gaseous InH3(OH2), name: aquatrihydridoindium by ωB97M-V//ωB97X-D3(BJ) => proportion of In 5p character in the extra electron's orbital at the fragmented anion geometry 71 %, proportion of In 5s character in the extra electron's orbital at the fragmented anion geometry 14 %, proportion of H 1s character in the extra electron's orbital at the fragmented anion geometry 10 %, fraction of the fragmented anion's excess-electron orbital lying outside the occupied free-atom shells 4 %, RMS orbital radius r_rms of the additional electron in the fragmented negative ion 2.1 angstrom